## rhombohedral Ni3PtS6 in R32
SOGGA results
remark: doubtful: it includes the strain energy of another functional's geometry
energy relative to the R3 ordering: 4.925 meV atom⁻¹

## Rh4BiP3S4 in R3, P1 order with 50% unlike pairs
B3PW91 results
remark: doubtful: it includes the strain energy of another functional's geometry
energy relative to the R3 ordering: 0.018 meV atom⁻¹